{"formula": "reaction IrCp(CO)2* → IrCp(CO)* + CO* on Ir(111) precovered with 3.7 NH per nm²", "case": "slab cell with a surface area of 1.61 nm²", "xc": "harmonic transition-state theory on optB88-vdW//rev-vdW-DF2", "remark": "the same calculation in rev-vdW-DF2 missed its lab check on clean surfaces' barriers; an adsorbate's ring lies on the surface, and has nearly left its metal; the layer has a lower arrangement that the search missed; the search may have missed a lower arrangement of the layer; may be too fast, as any rise to the separated fragments isn't counted", "base-10 logarithm of the forward reaction rate constant in s⁻¹ at 200 °C": 8.1, "base-10 logarithm of the forward reaction rate constant in s⁻¹ at 300 °C": 9.0, "base-10 logarithm of the forward reaction rate constant in s⁻¹ at 400 °C": 9.6}
{"formula": "reaction Si2Cl6* → 2 SiCl3* on Co/Si-terminated CoSi(100) precovered with 1.9 (Cp) per nm²", "case": "slab cell with a surface area of 1.56 nm²", "xc": "harmonic transition-state theory on RPBE//rev-vdW-DF2", "remark": "the barrier may be far too high, as the path may not begin at the reactant's lowest pose; may be too fast, as any rise to the separated fragments isn't counted; the reactant is unbound in this method, so this means little", "base-10 logarithm of the forward reaction rate constant in s⁻¹ at 200 °C": -9.3, "base-10 logarithm of the forward reaction rate constant in s⁻¹ at 300 °C": -5.5, "base-10 logarithm of the forward reaction rate constant in s⁻¹ at 400 °C": -2.8}